| Compound | Case | Theory | Remark | Site fraction with stable q = -1 [%] | Site fraction with stable q = +1 [%] |
|---|---|---|---|---|---|
| V_OH defect (one H inside an O vacancy) in a-Ga-Sn-Zn-O with Ga:Sn:Zn = 1:2:4 | sample of 6 electron-trapping sites, Fermi energy at the conduction band edge | HISS | a learned potential made the glass; not checked against measurements | 67 | 33 |